First-principles data

the reaction Ir(C2H4)2(acac)* + O* → Ir(CH3C(O)CHC(CH2)O)(C2H4)2* + OH* on Ir(100), acac: acetylacetonate; harmonic transition-state theory on r2SCAN+rVV10//rev-vdW-DF2 (remark: the same calculation in rev-vdW-DF2 missed its lab check on barriers); 200 °C forward rate constant per site at unit coverages, log10(k/s⁻¹) 6.1; 300 °C forward rate constant per site at unit coverages, log10(k/s⁻¹) 7.0; 400 °C forward rate constant per site at unit coverages, log10(k/s⁻¹) 7.7
the reaction Rh(cod)(Cp)* → Rh(cyclo[CCHCHCHCH])(cod)* + H* on Rh(211) precovered with 1.1 (Cp) per nm², 1.78 nm² cell, cod: 1,5-cyclooctadiene; harmonic transition-state theory on rev-vdW-DF2 (remark: this method missed its lab check on clean surfaces' barriers; an adsorbate's ring lies on the surface, and has nearly left its metal; may be too fast, as any rise to the separated fragments isn't counted); log₁₀ of the forward rate constant k_f (s⁻¹) at 200 °C 9.3; log₁₀ of the forward rate constant k_f (s⁻¹) at 300 °C 10.1; log₁₀ of the forward rate constant k_f (s⁻¹) at 400 °C 10.6